Calculated properties

With r²SCAN+U+rVV10, we obtain for BaAgCuCl5 in C2/c a nearest neighbours (Cu–Cl) of 2.26 Å, a nearest neighbours (Ag–Cl) of 2.45 Å and a nearest neighbours (Ba–Cl) of 3.12 Å.